Computed values

crystal  space group  functional  density of states within about 0.4 eV of the Fermi level [states/eV per atom]
ordered SrGa₀.₅Al₃.₅  P-4m2, No. 115  r2SCAN+SOC  0.233